Simulation summary

InGaZnO4 (amorphous, low density, 4.75 g/cm³), O atom (bonded to 1 In, 1 Ga and 1 Zn at 1.85 to 2.05 Å), no defects, quench #6 / LAK on r2SCAN geometries (remark: such values missed their lab check; a learned potential made the glass) / oxygen-17 quadrupolar coupling C_Q 4.68 MHz